Formula  System  Theory  Remark  Zn 2p binding energy relative to the average for zinc in the defect-free film [eV]
am-InGaZnO4  Zn atom (neighbours O at 1.90, 1.97, 1.97 and 2.02 Å; nearest metal Ga at 2.97 Å), defect-free, melt-quenched sample 6  LAK ΔSCF on r²SCAN geometries  not checked against measurements; a learned potential made the glass  -0.55